Compound & System & Method & Remark & Result \\
\hline
polar orthorhombic (Pca21) Hf0.5Zr0.5O2 with Mg on 3.12% of the cation sites and compensating vacancies on 1.56% of the O sites & stress-free, one quasi-random Zr16Hf15MgO63 cell, uniform polarization reversal with the polar and spacer layers swapping roles & DFT-LDA & not checked against measurements & energy of the switched state relative to the initial state, with the dopant sites unchanged 20.4 meV per formula unit; c-axis spontaneous polarization, half the polarization change on switching 52.9 μC/cm² \\
polar orthorhombic HfO$_{2}$ containing Zr on 50% of the cation sites in a planar arrangement, adjacent cation planes normal to the b axis being filled in turn & polar–spacer layer exchange pathway, uniform ferroelectric switching in a Hf$_{16}$Zr$_{16}$O$_{64}$ supercell at zero stress & r2SCAN+rVV10 & not checked against measurements & energy of the switched state relative to the initial state, with the dopant sites unchanged 0.9 meV per formula unit; c-axis spontaneous polarization, half the polarization change on switching 53.8 μC/cm² \\
polar orthorhombic (Pca21) Hf0.5Zr0.5O2 with Al on 6.25% of the cation sites and compensating vacancies on 1.56% of the O sites & (001) film at +2% biaxial strain, one quasi-random Hf15Zr15Al2O63 cell, uniform polarization reversal through the tetragonal structure & r2SCAN+rVV10 & not checked against measurements; the tetragonal structure is distorted & energy of the switched state relative to the initial state, with the dopant sites unchanged 30.9 meV per formula unit; c-axis spontaneous polarization, half the polarization change on switching 34.9 μC/cm² \\
polar orthorhombic (Pca21) HfO2 with Lu on 3.12% of the cation sites and Ta on 3.12% of the cation sites & stress-free, one quasi-random Hf30LuTaO64 cell, uniform polarization reversal with oxygen crossing the cation planes, through Pbcm & DFT (PBEsol) & not checked against measurements & energy of the switched state relative to the initial state, with the dopant sites unchanged 0.1 meV per formula unit; c-axis spontaneous polarization, half the polarization change on switching 67.8 μC/cm² \\
polar orthorhombic (Pca21) HfO2 with Y on 6.25% of the cation sites, Si on 3.12% of the cation sites and compensating vacancies on 1.56% of the O sites & stress-free, one quasi-random Hf29Y2SiO63 cell, uniform polarization reversal with the polar and spacer layers swapping roles & r2SCAN meta-GGA & not checked against measurements; includes an atom's hop to another site & energy of the switched state relative to the initial state, with the dopant sites unchanged 23.7 meV per formula unit; c-axis spontaneous polarization, half the polarization change on switching 42.3 μC/cm² \\
Mg-substituted wurtzite ZnO (66.7% cation-site substitution) & zero stress, one Mg$_{32}$Zn$_{16}$O$_{48}$ SQS supercell, coherent switching path through the planar layered-hexagonal structure & r2SCAN+rVV10 & not checked against measurements & energy of the switched state relative to the initial state, with the dopant sites unchanged -0.2 meV per formula unit \\
oxygen-deficient ferroelectric o-phase HfO$_{2}$ (Pca2_1), uncompensated, O-site vacancy fraction 1.56% & (111) film at 0% biaxial strain, Hf32O63 cell, uniform polarization reversal with the polar and spacer layers swapping roles & r2SCAN meta-GGA & not checked against measurements & energy of the switched state relative to the initial state, with the dopant sites unchanged 8.4 meV per formula unit; c-axis spontaneous polarization, half the polarization change on switching 52.6 μC/cm² \\
Y–Ga co-doped polar o-phase ZrO$_{2}$ (Pca2_1) with Y on 3.12% and Ga on 3.12% of cation sites, compensated by vacancies on 1.56% of O sites & cell relaxed to zero stress, single Zr$_{30}$YGaO$_{63}$ SQS, all units switched together via the tetragonal structure & DFT (PBEsol) & not checked against measurements & energy of the switched state relative to the initial state, with the dopant sites unchanged 20.3 meV per formula unit; c-axis spontaneous polarization, half the polarization change on switching 43.6 μC/cm² \\
polar o-Hf$_{0.5}$Zr$_{0.5}$O$_{2}$ with 9.38% of the cations replaced by Ge & no applied stress, Zr$_{15}$Hf$_{14}$Ge$_{3}$O$_{64}$ quasirandom supercell (one configuration), homogeneous reversal via polar-spacer layer interchange & r2SCAN+rVV10 & not checked against measurements & energy of the switched state relative to the initial state, with the dopant sites unchanged -0.7 meV per formula unit; c-axis spontaneous polarization, half the polarization change on switching 38.9 μC/cm² \\
polar orthorhombic (Pca21) Hf0.5Zr0.5O2 with Mg on 3.12% of the cation sites and compensating vacancies on 1.56% of the O sites & (111) film at +3% biaxial strain, one quasi-random Zr16Hf15MgO63 cell, uniform polarization reversal with the polar and spacer layers swapping roles & DFT (PBEsol) & not checked against measurements & energy of the switched state relative to the initial state, with the dopant sites unchanged 9.0 meV per formula unit; c-axis spontaneous polarization, half the polarization change on switching 41.1 μC/cm² \\
polar orthorhombic (Pca21) ZrO$_{2}$ with Mg on 3.12% of the cation sites and compensating vacancies on 1.56% of the O sites & biaxially strained (+2%) (001) film, single Zr$_{31}$MgO$_{63}$ SQS, coherent polarization reversal through the tetragonal structure & r2SCAN+rVV10 & not checked against measurements; the tetragonal structure is no minimum here, so the path may pass by others & energy of the switched state relative to the initial state, with the dopant sites unchanged 7.4 meV per formula unit; c-axis spontaneous polarization, half the polarization change on switching 41.7 μC/cm² \\
Cr-substituted wurtzite AlN (50% cation-site substitution) & zero stress, one Al$_{24}$Cr$_{24}$N$_{48}$ SQS supercell, coherent switching path through the planar layered-hexagonal structure & DFT (PBEsol) & not checked against measurements; an electronic state is unsure; a structure has almost no gap, so the k-mesh may be too coarse & energy of the switched state relative to the initial state, with the dopant sites unchanged -2.6 meV per formula unit \\
polar orthorhombic (Pca21) Hf0.5Zr0.5O2 with Y on 3.12% of the cation sites and Ta on 3.12% of the cation sites & stress-free, one quasi-random Hf15Zr15YTaO64 cell, uniform polarization reversal with the polar and spacer layers swapping roles & DFT-LDA & not checked against measurements & energy of the switched state relative to the initial state, with the dopant sites unchanged -0.3 meV per formula unit; c-axis spontaneous polarization, half the polarization change on switching 56.3 μC/cm² \\
polar orthorhombic Hf$_{0.5}$Zr$_{0.5}$O$_{2}$ containing Sn on 6.25% of cation sites and uncompensated V_O on 1.56% of O sites & no applied stress, Hf$_{15}$Zr$_{15}$Sn$_{2}$O$_{63}$ quasirandom supercell (one configuration), homogeneous reversal via polar-spacer layer interchange & r2SCAN meta-GGA & not checked against measurements & energy of the switched state relative to the initial state, with the dopant sites unchanged 17.7 meV per formula unit; c-axis spontaneous polarization, half the polarization change on switching 47.4 μC/cm² \\
polar orthorhombic (Pca21) Hf0.5Zr0.5O2 with La on 3.12% of the cation sites, Al on 3.12% of the cation sites and compensating vacancies on 1.56% of the O sites & stress-free, one quasi-random Hf15Zr15LaAlO63 cell, uniform polarization reversal with the polar and spacer layers swapping roles & r2SCAN meta-GGA & not checked against measurements & energy of the switched state relative to the initial state, with the dopant sites unchanged 13.7 meV per formula unit; c-axis spontaneous polarization, half the polarization change on switching 45.4 μC/cm² \\
polar orthorhombic (Pca21) Hf0.5Zr0.5O2 with Y on 6.25% of the cation sites and compensating vacancies on 1.56% of the O sites & (001) film at +1% biaxial strain, one quasi-random Hf15Zr15Y2O63 cell, uniform polarization reversal through the tetragonal structure & DFT (PBEsol) & not checked against measurements; the tetragonal structure is no minimum here, so the path may pass by others & energy of the switched state relative to the initial state, with the dopant sites unchanged 14.2 meV per formula unit; c-axis spontaneous polarization, half the polarization change on switching 46.3 μC/cm² \\
polar orthorhombic (Pca21) Hf0.5Zr0.5O2 with Gd on 6.25% of the cation sites and compensating vacancies on 1.56% of the O sites & (001) film at +1% biaxial strain, one quasi-random Hf15Zr15Gd2O63 cell, uniform polarization reversal through the tetragonal structure & r2SCAN meta-GGA & not checked against measurements; the tetragonal structure is no minimum here, so the path may pass by others & energy of the switched state relative to the initial state, with the dopant sites unchanged 20.0 meV per formula unit; c-axis spontaneous polarization, half the polarization change on switching 43.1 μC/cm² \\
Gd–Ce co-doped polar o-phase HfO$_{2}$ (Pca2_1) with Gd on 6.25% and Ce on 3.12% of cation sites, compensated by vacancies on 1.56% of O sites & no applied stress, Hf$_{29}$Gd$_{2}$CeO$_{63}$ quasirandom supercell (one configuration), homogeneous reversal via polar-spacer layer interchange & DFT (PBEsol) & not checked against measurements & energy of the switched state relative to the initial state, with the dopant sites unchanged 22.3 meV per formula unit; c-axis spontaneous polarization, half the polarization change on switching 46.6 μC/cm² \\
polar o-ZrO$_{2}$ co-doped with cation-site Sc (3.12%) and anion-site F (1.56%) & no applied stress, Zr$_{31}$ScO$_{63}$F quasirandom supercell (one configuration), homogeneous reversal via polar-spacer layer interchange & DFT (PBEsol) & not checked against measurements & energy of the switched state relative to the initial state, with the dopant sites unchanged 16.6 meV per formula unit; c-axis spontaneous polarization, half the polarization change on switching 53.3 μC/cm² \\
polar orthorhombic (Pca21) HfO$_{2}$ with Ca on 3.12% of the cation sites and compensating vacancies on 1.56% of the O sites & Hf$_{31}$CaO$_{63}$ SQS (one configuration), (001) film strained biaxially by +3%, collective polarization reversal with role reversal of polar and spacer layers & r2SCAN+rVV10 & not checked against measurements & energy of the switched state relative to the initial state, with the dopant sites unchanged 6.2 meV per formula unit; c-axis spontaneous polarization, half the polarization change on switching 37.8 μC/cm² \\
polar orthorhombic (Pca21) ZrO$_{2}$ with Gd on 3.12% of the cation sites and Nb on 3.12% of the cation sites & no applied stress, Zr$_{30}$GdNbO$_{64}$ quasirandom supercell (one configuration), homogeneous reversal via polar-spacer layer interchange & r2SCAN meta-GGA & not checked against measurements & energy of the switched state relative to the initial state, with the dopant sites unchanged 0.4 meV per formula unit; c-axis spontaneous polarization, half the polarization change on switching 51.1 μC/cm² \\
polar orthorhombic (Pca21) Hf$_{0.5}$Zr$_{0.5}$O$_{2}$ with La on 6.25% of the cation sites and compensating vacancies on 1.56% of the O sites & Hf$_{15}$Zr$_{15}$La$_{2}$O$_{63}$ SQS (one configuration), (111) film strained biaxially by -2%, collective polarization reversal with role reversal of polar and spacer layers & DFT-LDA & not checked against measurements & energy of the switched state relative to the initial state, with the dopant sites unchanged 33.4 meV per formula unit; c-axis spontaneous polarization, half the polarization change on switching 53.9 μC/cm² \\
polar orthorhombic (Pca21) HfO2 with Ce on 12.5% of the cation sites, with the dopants clustered on neighbouring sites & stress-free, Hf28Ce4O64 cell, uniform polarization reversal with the polar and spacer layers swapping roles & DFT (PBEsol) & not checked against measurements & energy of the switched state relative to the initial state, with the dopant sites unchanged 9.3 meV per formula unit; c-axis spontaneous polarization, half the polarization change on switching 47.8 μC/cm² \\
polar orthorhombic (Pca21) Hf0.5Zr0.5O2 with Fe on 6.25% of the cation sites and compensating vacancies on 1.56% of the O sites & stress-free, one quasi-random Hf15Zr15Fe2O63 cell, uniform polarization reversal with the polar and spacer layers swapping roles & DFT (PBEsol) & not checked against measurements & energy of the switched state relative to the initial state, with the dopant sites unchanged 13.2 meV per formula unit; c-axis spontaneous polarization, half the polarization change on switching 49.4 μC/cm² \\